WMoO6 (P4/mmm)
functional: PET-OMAD-S (machine-learned potential)
second-order elastic constant C44: 64.14 GPa
Poisson's ratio (Voigt–Reuss–Hill average): 0.275
polycrystalline longitudinal sound velocity: 8.239 km/s
polycrystalline shear wave velocity: 4.591 km/s
Debye temperature ΘD from the average sound velocity: 636.0 K